Calculated properties

With HSE06, we obtain for Ga_i near the a-Al2O3/a-InGa3Zn2O8 interface (1.8 Å into the amorphous InGa3Zn2O8 from interface 1, bonded to 4 O at charge +3, bonded to 3 O + 1 Zn at charge +1) (remark: one site in one model; a metastable level; the glass itself may hold the carrier; includes a wider rearrangement of the stack; not converged with the cell's size; this method missed its lab check) a (+2/+1) charge transition level above the a-InGa3Zn2O8 VBM of 2.24 eV, a separation between the amorphous InGa3Zn2O8 conduction-band edge and the +2/+1 trap level, E_C − E_t of 0.62 eV, a (+2/+1) charge transition level above the a-Al2O3 VBM of 1.99 eV and a separation between the amorphous Al2O3 conduction-band edge and the +2/+1 trap level, E_C − E_t of 3.45 eV.
Calculations on N_O defect near the interface between amorphous HfO2 and the amorphous InGa3Zn2O8 beneath it (1.9 Å into the amorphous HfO2 from interface 1, at a site bonded to 3 Hf + 1 Zn) with r2SCAN (remark: one site in one model; includes a wider rearrangement of the stack; not converged with the cell's size; the same calculation in HSE06 missed its lab check) yield a (+5/+4) charge transition level above the a-InGa3Zn2O8 VBM of 1.08 eV.